Computed values

When rhombohedral InN₄ScY₂ (space group R3m) is calculated with DFT-r2SCAN, the mean electron mass is 0.40 electron masses.
When trigonal GeIKO₆ (space group P312) is calculated with optB88-vdW, the mean electron mass is 0.65 electron masses.
We ran DFT-PBEsol on monoclinic Hg₂S₃SeZn₂ (space group C2) and found that its mean electron mass is 0.05 electron masses.
We ran DFT-PBEsol on rhombohedral FeLiO₆Ti₂ (space group R3) (remark: not the ground state) and found that its mean electron mass is 3.22 electron masses.
We ran SOGGA11 on orthorhombic Ga₂MnReSi₂ (space group Imma) and found that its mean electron mass is 0.89 electron masses.
We ran rVV10 on trigonal S₂Se₄SnZr₂ (space group P3m1) (remark: doubtful: the gap is so narrow that the bands may be inverted) and found that its mean electron mass is 0.47 electron masses.
When orthorhombic O₃PtSr (space group Cmcm) is calculated with MVS, the mean electron mass is 1.34 electron masses.
We ran DFT-PBEsol on BaSr2CaSe2S2 (space group P2/m) (remark: doubtful) and found that its mean electron mass is 0.39 electron masses.
When RbKBaSnI6 (space group R3) is calculated with DFT-PBEsol, the mean electron mass is 0.85 electron masses.
When triclinic InLiSeSnTe₃ (space group P1) is calculated with mBJ, the mean electron mass is 0.62 electron masses.
We ran MS-B86bl on cubic AsBaInO₆Sr (space group F4̄3m) (remark: doubtful: the gap is so narrow that the bands may be inverted) and found that its mean electron mass is 0.13 electron masses.
When tetragonal BrCs₂F₃Sn (space group I4mm) is calculated with DFT-PBEsol (remark: doubtful), the mean electron mass is 0.54 electron masses.
When Ga4Te5S (space group Cm) is calculated with WC, the mean electron mass is 0.32 electron masses.
When trigonal Pb₄SSeTe₂ (space group P3m1) is calculated with DFT-HSE06 (remark: doubtful), the mean electron mass is 0.28 electron masses.
We ran DFT-PBEsol on rhombohedral As₂B₂BaO₇ (space group R32) and found that its mean electron mass is 0.88 electron masses.
We ran optB88-vdW on monoclinic In₃Sb₂Te₆Y (space group Cm) and found that its mean electron mass is 0.18 electron masses.
When RbOsF6 (space group R-3m) is calculated with DFT-PBEsol, the mean electron mass is 5.27 electron masses.
When CsHg2GaSe4 (space group I222) is calculated with r2SCAN+D4, the mean electron mass is 0.27 electron masses.
We ran DFT-r2SCAN on monoclinic Hg₄Mg₂Se₅Te (space group Cm) and found that its mean electron mass is 0.06 electron masses.
We ran DFT-HSE06 on tetragonal BeTe₂Zn (space group I4̄2d) and found that its mean electron mass is 0.33 electron masses.
When tetragonal Cd₂HgS₄Zn (space group P4̄m2) is calculated with GLLB-SC, the mean electron mass is 0.15 electron masses.
We ran DFT-r2SCAN on tetragonal HNa₂P (space group I4mm) and found that its mean electron mass is 0.48 electron masses.
We ran DFT-r2SCAN on tetragonal HfN₂Zn (space group I4̄2d) and found that its mean electron mass is 0.61 electron masses.
When rhombohedral GaGe₃H₁₂N (space group R3m) is calculated with rVV10, the mean electron mass is 0.41 electron masses.